DFT results

Q: What does PBE0 give for Ag2CdHfSe2Te2 [Fmm2]?
A: The calculated band gap is 2.10 eV.

Q: What does r²SCAN+SOC give for ScHf3C2S2 [P3m1]?
A: The calculated band gap is 0.00 eV.